{"compound": "SrMgSnBr6", "space_group": "P42nm", "method": "r2SCAN+rVV10", "quadrupole coupling size (Mg) [MHz]": 1.43, "highest NQR line (Mg) [MHz]": 0.390, "field gradient Vzz (Sn) [×10²¹ V/m²]": -1.70, "field gradient's asymmetry (Sn)": 0.37}